Computed values

With r2SCAN, we obtain for In-doped Σ13 (431)[-111] symmetric tilt grain boundary in fcc Cu (Cu substitutional site, 1.3 Å off the boundary plane, 1 solute/0.98 nm²) (remark: this method missed its lab check) an E_seg relative to a substitutional site in bulk Cu (negative if bound) of -0.47 eV.